Compound; Symmetry; Functional; Result
monoclinic Ba2LaTaO6; C2/m; r2SCAN0; "electronic permittivity 3.90; lowest optical vibration at Γ 62 cm⁻¹; highest vibration at Γ, with the longitudinal shift 815 cm⁻¹"
orthorhombic LiHgI3; Cmc2_1; HSE06; "theoretical least direct gap 2.71 eV; theoretical band gap with spin-orbit coupling 2.37 eV"